DFT results

tetragonal Si₃C (P4̄m2, No. 115), As_{Si} center (next to 4 Si), +1.2% biaxial strain in the (001) plane, 1/24 doping | rev-vdW-DF2 | density of electronic states g(E) within roughly 0.4 eV on either side of the Fermi level: 0.093 states/eV per atom